Calculated properties

Within DD-r2SCANH, COSe [#160] ((10-10)-plane biaxial strain: +4.5%, cell clamped out of plane) is found to have a computed band gap of 7.72 eV.